According to kinetic Monte Carlo on the mean of r²SCAN and BEEF-vdW, O/Mo(110) after exposure to 20 L of O2 at 450 K has an O* coverage of 0.64 ML.
According to kinetic Monte Carlo on the mean of r²SCAN and BEEF-vdW, O/Ru(0001) after exposure to 4 L of O2 at 400 K has an O* coverage of 0.31 ML.